Calculated properties

* rhombohedral AsRhTe (R-3m): a learned potential, which relaxed it where DFT didn't relaxed volume (MLIP only) 21.21 A^3/atom, formation energy after relaxation with a machine-learned potential only -0.344 eV/atom, energy above hull after MLIP-only relaxation 247 meV/atom
* hexagonal AlNi2Zr (P63/mmc): r²SCAN E_f -0.64 eV/atom
* Ra5Cl2F8 (I4/mmm): PET-MAD corrected by r²SCAN, by classical dynamics (remark: an upper limit) log₁₀ of the MD-simulated 800 K F self-diffusivity D* (defect-free lattice, DFT-corrected machine-learning potential, may be an upper limit) -8.52 cm²/s, log F-ion conductivity (or upper bound) of the defect-free crystal at 800 K -3.82 log₁₀ of S/cm
* Ag3Pd/Pd(111) under −1% strain at 170 °C and 2 Pa: PBE minimum energy change for swapping with a second-layer atom 0.13 eV, O + H reaction barrier 0.73 eV, cleaning time (log10 of the value in seconds) -1.40